First-principles data

cyclo[C(CHC)CH(O)CHCHCHCH]* + O* → cyclo[C(CHC)CH(O)CCHCHCH]* + OH* on Ru(101̄5) was studied in r2SCAN+rVV10//rev-vdW-DF2 (remark: not checked against measurements), where its ΔE of reaction with adsorbates at infinite separation equals 0.82 eV.
Within HSE06-D3(BJ)//r2SCAN+rVV10, the reaction [CHO2]* + HfCl4 → Cl* + [CHO2]HfCl3 at a full inhibitor layer of HCOOH (bound by HCOOH + OH* → CHO2* + H2O; 4.1 per nm²) on amorphous SiO2 with 4.1 OH per nm² (1.45 nm² cell) (remark: not checked against measurements; one patch of a glass that a learned potential made; the slab has a lower form) is found to have a ΔE, separated reactants → adsorbed products of -0.88 eV and an overall reaction energy, separated reactants to separated products of 0.16 eV.
The reaction O-H* + Hf(NMe2)4 → O-Hf(NMe2)3* + HNMe2 (Hf(NMe2)4 = tetrakis(dimethylamido)hafnium) at a full inhibitor layer of aniline (bound by aniline + OH* → C6H6N* + H2O; 4.2 per nm²) on amorphous HfO₂ with 6.7×10¹⁴ OH/cm² (1.19 nm² cell) was studied in optB88-vdW//r2SCAN+rVV10 (remark: not checked against measurements; a surface atom is drawn up, over an unknown barrier; one patch of a glass that a learned potential made), where its ΔE, separated reactants → adsorbed products equals -0.31 eV and its overall reaction energy, separated reactants to separated products equals 0.16 eV.
Within optB88-vdW//r2SCAN+rVV10, the reaction CF3COOH → O2CCF3* + H* on amorphous Al2O3 with 7.2 OH per nm² (1.11 nm² cell) (remark: not checked against measurements; one patch of a glass that a learned potential made; other bonds change too; the product is barely a minimum; the slab has a lower form) is found to have a ΔE, separated reactants → adsorbed products of -1.29 eV.
Within optB88-vdW//rev-vdW-DF2, the surface reaction CHC(C)O_ads → CCO_ads + CH_ads over Mo(110) (remark: not checked against measurements) is found to have a ΔE of reaction with adsorbates at infinite separation of -0.80 eV.
*SiH₂F → *SiH₂ + *F over Ir(111) was studied in r2SCAN+rVV10//rev-vdW-DF2 (remark: not checked against measurements), where its ΔE of reaction with adsorbates at infinite separation equals 0.84 eV.
the reaction Pt(MeCp)(CH3)3* → Pt(MeCp)(CH3)2* + CH3* on Si-terminated PtSi(011) (axes b < a < c) was studied in r2SCAN+rVV10//rev-vdW-DF2 (remark: this method puts whole depositions too far uphill), where its ΔE of reaction with adsorbates at infinite separation equals -3.25 eV.
Within RPBE//r2SCAN+rVV10, the reaction SiMe2(nBu)(NMe2) → C8H20NSi* + H* (by C-H scission, with the H going to the surface's N; SiMe2(nBu)(NMe2) = butyl(dimethylamino)dimethylsilane) on clean TiN(100) surface (1.16 nm² cell) (remark: not checked against measurements) is found to have a ΔE, separated reactants → adsorbed products of 2.02 eV.
The reaction Ru(EtCp)(NC4H4) → C11H12NRu* + H* (by C-H scission; Ru(EtCp)(NC4H4) = (ethylcyclopentadienyl)(pyrrolyl)ruthenium) on clean tungsten (110) surface (1.13 nm² cell) was studied in r2SCAN+rVV10 (remark: not checked against measurements), where its ΔE, separated reactants → adsorbed products equals -4.96 eV.
Within optB88-vdW//rev-vdW-DF2, the decomposition of *CNH₂ to *NH₂ and *C on C-modified Rh(111) (C adatom coverage 4.0 nm⁻²) (1.01 nm² cell) (remark: not checked against measurements) is found to have a ΔE of reaction with adsorbates at infinite separation of 0.92 eV.
Within RPBE//r2SCAN+rVV10, the reaction SiHCl2* → SiCl2* + H* (decomposition of an adsorbed fragment; the group's H moves to a surface Ge atom that is two bonds from its site, and its Si atom bonds to a surface Ge atom that is three or more bonds from its site) at the two atoms of one dimer (Ge-SiHCl2 and Ge-H) on Si(001) 2×1 surface with the first layer replaced by Ge, without co-adsorbates (2.36 nm² cell) (remark: not checked against measurements; a bare dimer is flat rather than buckled in some state) is found to have a reaction energy ΔE of 1.63 eV and a reaction energy to the product at the most stable site found of -0.08 eV.
Within r2SCAN+rVV10//rev-vdW-DF2, loss of one H atom from adsorbed SiH₃OH to the surface, forming SiH₂OH* and H*, on Si-terminated Mo₃Si(110) (remark: not checked against measurements) is found to have a ΔE of reaction with adsorbates at infinite separation of 0.13 eV.
Within rev-vdW-DF2//r2SCAN+rVV10, the etch step (*Si)SiH3 + *Si-H → *Si-*Si + SiH4(g), where the two that stay were already bonded before the step (SiH4 leaving, with a neighbour's H; once the site has reacted with 2 H2) on Si(100)-(2×1), with one H on each dimer atom (1.18 nm² cell) (remark: not checked against measurements) is found to have a ΔE of reaction to fully separated products, at the best site located of 1.40 eV and a surface reaction energy before product desorption of 1.54 eV.
Within rev-vdW-DF2, the Al(CH₂CHCH₂)(C₂H₅)* fragmentation step giving Al(CH₂CHCH₂)* + C₂H₅* on a RhAl(110) slab with an Al/Rh mixed termination (remark: this method puts whole depositions too far uphill; a bond is so stretched that an adsorbate may be little more than its pieces) is found to have a ΔE of reaction with adsorbates at infinite separation of 0.58 eV.